Within r²SCAN, rhombohedral Sr6Mg7 in R-3m, No. 166 (remark: metallic, and in good metals electrons carry most of the heat) is found to have a K/G of 1.91, a longitudinal sound velocity of 3.85 km/s, a shear wave velocity of 2.14 km/s, a mean sound speed of 2.38 km/s, a TD of 215 K and a lower limit of lattice thermal conductivity of 0.42 W/m·K.
Within r²SCAN, orthorhombic SrYCu10 in Pmmm, No. 47 is found to have an absorption cross section per unit volume of a small sphere in water from 400 to 700 nm of 27 μm²/μm³ and an absorption cross section per unit volume of a small sphere in water from 700 to 1350 nm of 3.4 μm²/μm³.